Simulation summary

HSE06 on r²SCAN+rVV10 geometries predicts that HfO2 (polar orthorhombic, No. 29) doped with La and Nb on 6.25% and 6.25% of the cation sites respectively (+2% biaxial strain relative to the polar phase's (001) plane, lowest-energy orientation for this phase, one Hf28La2Nb2O64 SQS cell) (remark: not checked against measurements) has a calculated E_gap (counting any defect levels) of 4.63 eV. RPBE on r²SCAN geometries predicts that Rh on Ti's site in TiB2 [P6/mmm] (rich limits set by the pure elements or spontaneous vacancies, ignoring other compounds) (remark: not checked against measurements; may not be converged with the cell's size) has a solution energy of Rh under Ti-rich conditions, relative to bulk Rh of 4.30 eV and a solution energy of Rh under B-rich conditions, relative to bulk Rh of 1.20 eV. DFT (r2SCAN) gives Co on Ga's site in wurtzite GaN [P63mc] (charge +2) a Co–N distance to the 4 nearest N neighbors of 1.82 Å and a stretching force constant between cobalt and each of its 4 nearest nitrogen atoms of 10.3 eV/Å². harmonic transition-state theory on rev-vdW-DF2 gives Ir(acac)(CO)2* → Ir(CO)2* + acac* on Ir(211) with 2.2 Si per nm² preadsorbed (1.82 nm² cell, acac: acetylacetonate) (remark: this method missed its lab check on clean surfaces' barriers; the saddle has no imaginary mode on a rigid slab; may be too fast, as any rise to the separated fragments isn't counted) a log₁₀ of the forward rate constant k_f (s⁻¹) at 200 °C of 6.7, a log₁₀ of the forward rate constant k_f (s⁻¹) at 300 °C of 8.1, a log₁₀ of the forward rate constant k_f (s⁻¹) at 400 °C of 9.1 and a log10 of the reactive sticking coefficient at 300 °C of 0.0.